DFT results

According to r²SCAN, ZrScFe7 [Cm] has an average DOS within approximately ±0.2 eV of the Fermi level of 0.558 states/eV per atom, a DOS spin polarization near EF of -31.46 % and a maximum site-projected spin moment of 2.710 Bohr magnetons.

At the PET-OMAD-S (machine-learned potential) level, LaScAg₂Cd₂P₄ [P3m1] shows a mean atomic volume of 20.1 Å3/atom.